Computed values

Within GGA-PBEsol, Pb4 S3 Se2 Sr1 (space group Immm, no. 71) is found to have a volume of 27 A^3/atom.
Within rev-vdW-DF2, Ge1 S1 Sn1 Te1 (space group Pm, no. 6) is found to have a volume of 26 A^3/atom.
Co4Ni5Cu (space group Cm) was studied in EAM (force field), where its volume equals 11 A^3/atom.
Within BEEF-vdW, Ag5 Ba2 Mg5 (space group Pmmm, no. 47) is found to have a volume of 26 A^3/atom.
Ge2 Si1 Y6 Zn3 (space group C2/m, no. 12) was studied in PET-OMat-S (machine-learned potential), where its volume equals 22 A^3/atom.
Ag1 Cl8 Cu1 (space group C2, no. 5) was studied in r2SCAN+rVV10, where its volume equals 26 A^3/atom.
Within GGA-PBEsol, Cs4 Ge1 Pb3 Sb4 (space group Cm, no. 8) is found to have a volume of 40 A^3/atom.
Within GGA-PBEsol, O8 Si3 W1 (space group C222, no. 21) is found to have a volume of 10 A^3/atom.